When the TlIn7Ga16N24 (11-1) surface (Pm, no. 6) is calculated with DFT-r2SCAN, the surface energy per unit area is 1.73 J m-2.
When the TaNb2Ni9 (100) surface (I4/mmm, no. 139) (non-spin-polarized) is calculated with DFT-r2SCAN, the surface energy per unit area is 2.89 J m-2.
We ran r2SCAN+rVV10 on the CsTaWN4 (0001) surface (P31m, no. 157) and found that its surface energy per unit area is 0.33 J m-2.
We ran r2SCAN+rVV10 on the Sr3AlN3 (11-1) surface (P21/c, no. 14) and found that its surface energy per unit area is 0.96 J m-2.
We ran r2SCAN+rVV10 on the Th3C4As (001) surface (I-42m, no. 121) and found that its surface energy per unit area is 0.91 J m-2.
When the GdIn6GaSe20 (10-1) surface (P21, no. 4) is calculated with r2SCAN+rVV10, the surface energy per unit area is 0.18 J m-2.
When the W2P (110) surface (P21/m, no. 11) is calculated with DFT-r2SCAN, the surface energy per unit area is 2.19 J m-2.
When the (010) surface of Y2Po3 (Fddd) is calculated with DFT-r2SCAN, the surface energy per unit area is 0.35 J m-2.
We ran DFT-r2SCAN on the (10-11) surface of Ta7N9 (P321) and found that its surface energy per unit area is 2.08 J m-2.
We ran r2SCAN+rVV10 on the ScGe2VSe6 (111) surface (F222, no. 22) and found that its surface energy per unit area is 0.34 J m-2.
We ran r2SCAN+rVV10 on the platinum dibismuthide (0001) surface (P31m, no. 157) and found that its surface energy per unit area is 0.36 J m-2.
When the Ba4Zn4Ge19 (111) surface (I-42m, no. 121) is calculated with DFT-r2SCAN, the surface energy per unit area is 0.74 J m-2.
We ran DFT-r2SCAN on the V3Mn5Si16 (101) surface (I4/mmm, no. 139) and found that its surface energy per unit area is 1.98 J m-2.
We ran DFT-r2SCAN on the LaScGe (001) surface (I4/mmm, no. 139) and found that its surface energy per unit area is 0.61 J m-2.
When the Ti2BeGe3Te (001) surface (P4/nmm, no. 129) is calculated with DFT-r2SCAN, the surface energy per unit area is 0.07 J m-2.
When the NaSbSe2 (100) surface (Fd-3m, no. 227) is calculated with r2SCAN+rVV10, the surface energy per unit area is 0.28 J m-2.